First-principles data

an O vacancy near the interface of SiO2 on Si3N4, 0.4 Å into the amorphous SiO2 from interface 1, at a site bonded to 2 Si; hybrid DFT (HSE06) (remark: one site in one model; the carrier is trapped on other atoms nearby; this method missed its lab check); isotropic part of the 29Si hyperfine tensor at the atom with the largest spin, charge state -1 -872.0 MHz